Calculated properties

When the reaction Ru(PhEt)* + H2 → Ru(H2)* + PhEt on amorphous WO3 with 4.1 OH per nm² (a model of tungsten's native oxide), carrying the product of Ru(PhEt)(Et-chd) → Ru(PhEt)* + Et-chd (lateral cell area: 1.46 nm²) is calculated with r²SCAN+rVV10 (remark: one patch of a glass that a learned potential made; the precursor's own reaction is doubtful; the saddle covers only an earlier part of the step), the dTS(Ru–H) of the bond formed in the reaction is 2.23 angstrom, the Ru-C interatomic distance at the TS geometry (min. of 6 bonds broken in the reaction) is 2.16 angstrom, the longest of the 6 scissile Ru–C bond lengths in the TS geometry is 2.21 angstrom and the lower bound on the magnitude of the imaginary vibrational frequency at the transition state is 86 cm^-1.